Calculations on the tantalum–vacancy pair moving on the copper sublattice in fcc copper (path: the lowest for long-range travel) with RPBE (remark: a rival form or path lies close; the same calculation in PBEsol missed its lab check) yield a migration volume (positive if pressure raises the barrier) of -0.5 Å³, a slope of the migration barrier with tensile biaxial strain in the (111) plane (minimum over orientations) of -27 meV/%, a slope of the migration barrier with tensile biaxial strain in the (111) plane (maximum over orientations) of 37 meV/%, a slope of the migration barrier with tensile strain under uniaxial stress along [100] (minimum over orientations) of -66 meV/% and a slope of the migration barrier with tensile strain under uniaxial stress along [100] (maximum over orientations) of 34 meV/%.
With HSE06, we obtain for a titanium interstitial in beta-trisilicon tetranitride (charge +2, spin 1, about S6 symmetry, nucleus: Si with 4 N at 1.72 to 1.78 Å, 3.47 Å from the atom with the most spin, mean of 6 alike) (remark: the isotropic part lacks core polarization) an isotropic ²⁹Si hyperfine coupling a of -4.70 MHz and an axial ²⁹Si hyperfine coupling b (A∥ = a + 2b) of -0.47 MHz.
With HISS, we obtain for a Si dangling bond (backed by two N and one O) with Sb in place of the Si near the interface of Si4O5N2 on Si(001) (at a depth of 1.9 Å in amorphous Si4O5N2 from interface 1) (remark: one site in one model; not checked against measurements) a passivation reaction energy (negative if exothermic) exchanging atoms with rhombohedral Sb and Si (Fermi level at mid-gap of Si) of 1.90 eV.
Calculations on gaseous MoCpMe(CO) (name: carbonyl(cyclopentadienyl)(methyl)molybdenum) with ωB97X-D3(BJ) (remark: a ground state's spin is unsure) yield a Hirshfeld spin population on the methyl ligand of 0.08 and a Hirshfeld spin population on the carbonyl ligand of 0.19.